Computed values

orthorhombic Sb2Se3 (space group Pnma), H on Se's site, on the 4c site with 3 Sb neighbours at a mean 2.87 Å | HSE06 (remark: a further charge may be stable; this method missed its lab check) | highest stable charge: 1 e | lowest stable charge: -1 e
dicobalt hexacarbonyl tert-butylacetylene adsorbed on bare Ge(100), with buckled dimers (p(2×2)), molecularly adsorbed at 0.78 per nm² | r2SCAN+rVV10 (remark: partly dissociated, with a bond stretched by over 18%) | shortest bond from adsorbate Co to surface Ge: 2.47 Å | shortest bond from adsorbate C to surface Ge: 2.06 Å | largest change in Co-C bond length on adsorption: 1.118 Å | largest change in C-C bond length on adsorption: 0.056 Å | largest change in Co-Co bond length on adsorption: 0.049 Å
Ta (space group Im-3m, cubic), Si impurity | PBEsol on r2SCAN geometries (remark: the same calculation in r2SCAN missed its lab check) | equilibrium activation energy of diffusion as an interstitial, from its most stable site: 3.49 eV
bare W(110) versus amorphous Si3N4 with 4.3 NH2 and 4.3 NH per nm², initial uptake of MoCl5 after the inhibitor 2,2,6,6-tetramethyl-3,5-heptanedione (enol) (100 Pa; a layer with a one-molecule gap in each cell wherever it stays), precursor partial pressure 10 Pa | transition-state theory on rev-vdW-DF2//r2SCAN+rVV10 (no better than guessing on published processes) (remark: this method missed its lab check on sticking probabilities; first steps on ideal surfaces, not a film's selectivity; one patch of a glass that a learned potential made; the slab has a lower form; this approach missed its lab check on selectivity; uptake on Si3N4 may be too high; uptake on W(110) may be too high) | log10 of the uptake rate on W(110) over that on Si3N4 (250 °C): 0.0 | log10 of the uptake rate on W(110) over that on Si3N4 (400 °C): 0.5
beta-Ga2O3 (space group C2/m), interstitial Mo | HSE06 (remark: a lower state may be missing; less sure for a partly filled d or f shell; an unsure finite-size correction; the host's gap may be too narrow; this method missed its lab check) | transition level above valence band (+6/+5): 0.80 eV | transition level below conduction band (+6/+5): 3.42 eV
hydroxylated m-HfO2(-111) with terminal and bridging OH coverages of 2.3 and 2.3 nm⁻², C atom (bonded to 2 H, C and Si) of intact adsorbed (3-aminopropyl)triethoxysilane, adsorbate coverage of 0.76 per nm² | r2SCAN on r2SCAN+rVV10 geometries (remark: partly dissociated, with a bond stretched by over 18%; a bond of the surface opens) | Bader charge of C (ground state): -0.54 e | Bader charge of C (with the core hole, counting its charge): -1.29 e | adsorbate's gain of Bader electrons with the core hole (which overstates the charge transfer): 0.14
SiCl2I* → SiClI* + Cl* on Ni/Si-terminated NiSi(111) | harmonic transition-state theory on rev-vdW-DF2 (remark: this method missed its lab check on barriers) | log10 of the forward rate constant in s⁻¹ (200 °C): 10.4 | log10 of the forward rate constant in s⁻¹ (300 °C): 10.8 | log10 of the forward rate constant in s⁻¹ (400 °C): 11.0
CF2O* → CFO* + F* on Ir(211) | harmonic transition-state theory on optB88-vdW//rev-vdW-DF2 (remark: the same calculation in rev-vdW-DF2 missed its lab check on barriers) | log10 of the forward rate constant in s⁻¹ (200 °C): 9.6 | log10 of the forward rate constant in s⁻¹ (300 °C): 10.2 | log10 of the forward rate constant in s⁻¹ (400 °C): 10.6 | log10 of the backward rate constant in s⁻¹ (300 °C, per site at unit coverages): -0.1 | log10 of the reaction probability per collision from the gas (300 °C): 0.0
elementary step Al(CH2CHCH2)(C2H5)2* → Al(C2H5)2* + CH2CHCH2* on CoAl(110) with mixed Al/Co termination | r2SCAN+rVV10//rev-vdW-DF2 (remark: the same calculation in rev-vdW-DF2 missed its lab check; the saddle has no imaginary mode on a rigid slab; the slab's lower magnetic state isn't used) | energy of the transition state relative to the gas-phase reactant: -2.95 eV
a-SiO2 with an OH site density of 4.1 sites/nm², reaction O-[C3H9Si]* + Ru(dmpd)2 → O-Ru(dmpd)* + [C3H9Si]dmpd (Ru(dmpd)2 = bis(2,4-dimethylpentadienyl)ruthenium) at a full inhibitor layer of (dimethylamino)trimethylsilane (bound by SiMe3(NMe2) + H* → SiC3H9* + C2H7N; 2.8 per nm²), less one molecule per cell,, A = 1.45 nm², P = 10 Pa | transition-state theory on r2SCAN+rVV10 (remark: not checked against measurements; from a constrained structure, not a true saddle; one patch of a glass that a learned potential made; the final products' energy is unknown; the slab has a lower form; with estimated vibrations) | log10 of the net rate per site in s⁻¹, ignoring competing reactions (150 °C): -27.3 | log10 of the net rate per site in s⁻¹, ignoring competing reactions (250 °C): -22.3 | log10 of the net rate per site in s⁻¹, ignoring competing reactions (350 °C): -18.9
bare Ru(0001), surface Ru atom (bonded to H and 9 Ru, and to C of the adsorbate; 0.1 Å above the adsorbate-free surface's top heavy atom) beside intact adsorbed HfCp2Cl2, coverage 0.99 per nm² | r2SCAN ΔSCF on r2SCAN+rVV10 geometries (remark: its lab check passed, but had no case like this; at best metastable, as a reacted form is lower) | core-level Ru 3d5/2 binding energy (from the Fermi level, calibrated to one measured line): 279.75 eV | core-level Ru 3d5/2 binding-energy shift (relative to the substrate's own line): -0.25 eV | initial-state part of the Ru 3d5/2 shift (relative to the substrate's own line): -0.21 eV | final-state (screening) part of the Ru 3d5/2 shift (relative to the substrate's own line): -0.04 eV
the gas-phase abstraction SiBr4 + H → SiBr3 + HBr | transition-state theory with Eckart tunneling on r2SCAN-D4//ωB97X-D3(BJ) | log10 of the rate constant in cm³ molecule⁻¹ s⁻¹ (100 °C, high-pressure limit): -12.1 | log10 of the rate constant in cm³ molecule⁻¹ s⁻¹ (200 °C, high-pressure limit): -11.6 | log10 of the rate constant in cm³ molecule⁻¹ s⁻¹ (300 °C, high-pressure limit): -11.3 | log10 of the rate constant in cm³ molecule⁻¹ s⁻¹ (400 °C, high-pressure limit): -11.0